| Crystal | Space group | Case | Functional | Remark | Ionization energy [eV] | measured |
|---|---|---|---|---|---|---|
| F6Pb2Sr | Immm | (0 0 1) surface, thickness t = 18.6 Å | DFT-HSE06 | - | 7.1 | - |
| MgZn2O3 | P-3m1 | (11-20) surface, 6.0 Å film | optB88-vdW | - | 5.0 | - |
| PtSSe | C2/m | sheet, 4 layers | DFT (LDA) | - | 5.5 | - |
| BaO3Sr2 | Immm | (1 0 0) surface, thickness t = 3.7 Å | HISS | - | 4.3 | - |
| CuC4N2H4Cl2 | - | zinc on the copper site in a sheet, 1 in every 4 substituted | r2SCAN+D3(BJ)-ATM | - | 5.9 | - |
| CaGeO6Se | P312 | (11-20) surface, thickness t = 9.8 Å | r2SCAN+D3(BJ) | - | 7.5 | - |
| BiSe4Tl5 | C2/m | (1 0 0) surface, thickness t = 8.4 Å | DFT (LDA) | - | 4.6 | - |
| AlGa4N2P3 | R3m | (11-20) surface, thickness t = 5.4 Å | SCAN+rVV10 | - | 5.5 | - |
| F3Li2Rb | Immm | (1 0 0) surface, thickness t = 7.7 Å | mBEEF | - | 7.4 | - |
| Sb6STe8 | Cm | sheet, 2 layers | r2SCAN+D3(BJ) | doubtful | 5.1 | - |
| Te3Ti2 | C2/m | (0 1 0) surface, thickness t = 3.7 Å | DFT-PBEsol | - | 4.7 | - |
| Al2In3P4Sb | R3m | (11-20) surface, thickness t = 6.2 Å | DFT-PBEsol | - | 5.2 | - |
| S2Se4Sn3 | - | neutral tin antisite on the selenium site (site 2 of 2) in a sheet, supercell size: 27 atoms | DFT-PBEsol | doubtful | 5.2 | - |
| zinc selenide | R3m | (11-20) surface, thickness t = 6.0 Å | HISS | - | 6.7 | ZnSe (F-43m): ionisation energy = 6.7 eV (approximate value) |
| SSb2Te2 | P2/m | freestanding sheet, 2-layer | rev-vdW-DF2 | - | 5.2 | - |
| Ge2Sb2Se5 | P-3m1 | sheet, 2 layers | r2SCAN+rVV10 | - | 5.0 | - |
| KHSe3 | P-1 | (100) surface, 18.9 Å film | BEEF-vdW | - | 5.0 | - |
| In2N3Sc | Immm | (0 1 0) surface, thickness t = 7.0 Å | DFT-r2SCAN | - | 4.2 | - |
| I6Mg2Mn | - | freestanding sheet | optPBE-vdW | - | 6.0 | - |
| cubic dicalcium stannide | - | (1 1 1) surface, thickness t = 8.6 Å | DFT-PBEsol | - | 3.0 | - |
| O6Rh2Sr | P-31m | (11-20) surface, thickness t = 5.2 Å | DFT-r2SCAN | - | 5.7 | - |
| CrOCl | Pmmn | sheet, 1 layer | DFT-HSE06 | - | 7.7 | - |
| Ga4GeSb2Te | I-42m | (1 0 0) surface, thickness t = 15.1 Å | DFT-r2SCAN | - | 4.4 | - |
| Cd3Se2Te | Fdd2 | (010) surface, 6.6 Å film | DFT-HSE06 | - | 6.1 | - |